First-principles data

When a nitrogen-for-oxygen substitution neighboring a lithium-for-zinc substitution in wurtzite zinc oxide (space group P6₃mc) (charge -1, spin 1/2, about C3v symmetry, nucleus: Zn with 4 O at 1.97 to 2.00 Å, 2.99 Å from the atom with the most spin) is calculated with HSE06 hybrid DFT (remark: the isotropic part lacks core polarization), the ⁶⁷Zn isotropic hyperfine interaction A_iso is -4.50 MHz and the Zn-67 anisotropic HFCC A_dip (A∥ = A_iso + 2A_dip) is 0.31 MHz.